Simulation summary

Crystal	Space group	measured	Theory	Result
LaNaTe2	R-3m, no. 166	-	r²SCAN	density 4.959 g/cm^3; average distance from each atom to its closest neighbor 3.254 angstrom; lattice parameter a 4.644 angstrom; unit cell dimension c 22.43 angstrom; ⟨d⟩ from the Na site to its 6 NNs 3.299 angstrom
ordered Ga2Sb0.5As0.5Bi	I-4, no. 82	-	r²SCAN	density 6.473 g/cm^3; average distance from each atom to its closest neighbor 2.572 angstrom; lattice parameter a 6.129 angstrom; unit cell dimension c 12.20 angstrom; average distance between Sb and its 4 nearest neighbours 2.652 angstrom; average distance between As and its 4 nearest neighbours 2.491 angstrom
SnInZnMg	P3m1, no. 156	-	r²SCAN	density 5.573 g/cm^3; average distance from each atom to its closest neighbor 2.773 angstrom; lattice parameter a 4.427 angstrom; unit cell dimension c 5.674 angstrom; ⟨d⟩ from the Zn site to its 8 NNs 2.778 angstrom
RaO2	C2/m	-	r²SCAN	density 7.897 g/cm^3; average distance from each atom to its closest neighbor 1.906 angstrom; lattice parameter a 8.014 angstrom; lattice parameter b 3.943 angstrom; unit cell dimension c 3.945 angstrom; cell angle beta (conventional cell) 119.5 deg
ordered K0.5Li0.5NbO3	R3m, no. 160	-	r²SCAN	density 4.270 g/cm^3; average distance from each atom to its closest neighbor 1.978 angstrom; lattice parameter a 5.604 angstrom; unit cell dimension c 14.06 angstrom; ⟨d⟩ from the Li site to its 3 NNs 2.035 angstrom
CuRh2Ta	Fm-3m, no. 225	-	r²SCAN	density 13.21 g/cm^3; average distance from each atom to its closest neighbor 2.639 angstrom; lattice parameter a 6.095 angstrom; ⟨d⟩ from the Ta site to its 8 NNs 2.639 angstrom
normal spinel magnesium orthostannate	-	density = 4.74 g/cm³, a = 8.65 Å (spinel)	r²SCAN	density 4.888 g/cm^3; average distance from each atom to its closest neighbor 2.002 angstrom; lattice parameter a 8.567 angstrom; average distance between Sn and its 4 nearest neighbours 1.972 angstrom
Sr5Sb2OTe	P4/mmm, no. 123	-	r²SCAN	density 4.664 g/cm^3; average distance from each atom to its closest neighbor 2.966 angstrom; lattice parameter a 4.937 angstrom; unit cell dimension c 12.05 angstrom; average Sr-site bond length (first coordination sphere) 3.076 angstrom